LuScO3 [P63cm] | DFT-r2SCAN | incompressibility: 168 GPa